1. triclinic In5SnSb3Te in No. 1, neutral In vacancy: DFT (r2SCAN) change in net magnetic moment per vacancy 0.00 Bohr magnetons
2. Ga2GeI8 in C2/m: r2SCAN+rVV10 volume per atom 40.1 Å^3/atom
3. olivine-type Ca2GeO4, (100) face: G0W0@r2SCAN, with the vacuum from r2SCAN electron affinity χ of the lowest-energy surface from G_0W_0 0.02 eV, IP (G0W0, most stable surface) 6.50 eV
4. hexagonal Ti4MoGe3 in No. 182: DFT (r2SCAN) crystallographic density Dx 6.61 g/cm^3, energy relative to the most stable decomposition products -14 meV per atom, cohesive energy Ec 5.17 eV atom⁻¹, electronic DOS g(EF) 0.58 per eV per atom
5. calcite CaCO3: r2SCAN+U ΔSCF, scaled to measurement estimated E_abs (Ce³⁺, lowest 4f→5d) 3.85 eV
6. monoclinic SrMg12Zn23O36 in No. 8, (001) face: DFT (r2SCAN) surface energy σ 1.04 J/m^2
7. tetragonal Ba5Y8Zn4O21 in No. 87: hybrid DFT (HSE06) calculated smallest direct gap 4.97 eV
8. rhombohedral Sc8ZrTi9B36 in No. 166: DFT (r2SCAN) shear modulus 242 GPa, E 537 GPa
9. tetragonal PrIn2Bi in No. 123: DFT (r2SCAN) (remark: 4f levels left out) calculated band gap 0.00 eV
10. BaZrF6 in Cmme: DFT (r2SCAN) Wulff shape elongation 1.2, flatness of the crystal's equilibrium form 1.472, area fraction of the dominant facet family in the Wulff shape 38 %, area-averaged γ of the equilibrium crystal shape (ECS) 0.41 J/m^2, formation energy E_f of 5 nm NPs -4.112 eV atom⁻¹, Wulff shape sphericity Ψ 0.88
11. tetragonal MgGa2SnAs4 in No. 121, (110) face: r2SCAN+rVV10 surface energy σ 0.78 J/m^2
12. orthorhombic Mg7NiTa16O48 in No. 69: hybrid DFT (HSE06) calculated band gap 4.45 eV